First-principles data

low-density a-InGaZnO4 model with ρ = 5.53 g·cm⁻³, 12 non-hydroxyl O atoms (those within 4 Å of the defect) at interstitial H (charge +1; as a hydroxyl; nearest metals Zn at 2.3 Å, Ga at 2.5 Å, In at 2.6 Å, Zn at 2.8 Å and In at 2.9 Å) by r2SCAN meta-GGA (remark: not checked against measurements; a learned potential made the glass; without the cell's charged background, about 0.2 eV higher per unit of positive charge) => mean O 1s binding energy shift in the initial-state approximation, relative to the same atoms without the defect 0.21 eV
a-La2O3 on a-HfO2, model's 4 O atoms bonded to two Hf and one La in the amorphous HfO2 in a stack by PBEsol on HSE06 geometries (remark: atoms' shifts narrowly missed their lab check; one small model of the interface; includes this model's interface dipole) => average initial-state oxygen 1s core-level binding energy shift with respect to the mean line position within the amorphous La2O3 0.79 eV, minimum O 1s binding-energy shift in the initial-state approximation, referenced to the mean line inside the amorphous La2O3 layer 0.67 eV, O 1s ΔBE_max (initial state, vs. a-La2O3 interior mean) 1.01 eV